According to r²SCAN, cleavage along a (111) plane decorated with H interstitials in cubic Cu (copper) (Fm$\bar{3}$m) (H coverage 9.04 atoms nm⁻² or 1 per 2 primitive 1×1 cells, no net cell charge, cleavage through a 2.06 Å interlayer gap) (remark: not checked against measurements) has a relaxed cleavage energy (sum over both faces) of 2.05 J m⁻².

At the r²SCAN level, (210) cleavage of cubic Al (aluminum) (Fm$\bar{3}$m) (split where the atomic layer spacing is 0.89 Å) (remark: not checked against measurements) shows a relaxed work of separation W$_{sep}$ in the 1×1 surface cell (both surfaces combined) of 2.37 J m⁻², an ideal work of separation W$_{sep}$ to create two unrelaxed surfaces of 2.44 J m⁻², a theoretical cohesive strength for rigid-block separation of 14.6 GPa, a crack opening at the maximum of the traction–separation curve of 0.6 Å and an unrelaxed cleavage energy per broken bond of 0.27 eV.